First-principles data

crystal, symmetry, case, theory, result
monoclinic BaY3Ir, P21/m, Mössbauer signal from 193Ir nuclei, r2SCAN meta-GGA, quadrupole splitting (Ir) -3.80 mm/s; field gradient Vzz (Ir) -23.9 ×10²¹ V/m²; field gradient's asymmetry (Ir) 0.42
tetragonal Nb2RuIr, P4/mmm, Mössbauer signal from 193Ir nuclei, r2SCAN meta-GGA, quadrupole splitting (Ir) 1.58 mm/s; field gradient Vzz (Ir) 10.3 ×10²¹ V/m²; field gradient's asymmetry (Ir) 0.00
Pd3PtAu4, I4/mmm, 197Au Mössbauer spectrum, r2SCAN meta-GGA, quadrupole splitting (Au) 0.24 mm/s; field gradient Vzz (Au) 2.11 ×10²¹ V/m²; field gradient's asymmetry (Au) 0.63
cubic Ti6AuIn, Pm-3, Mössbauer signal from 197Au nuclei, r2SCAN meta-GGA, quadrupole splitting (Au) 0.02 mm/s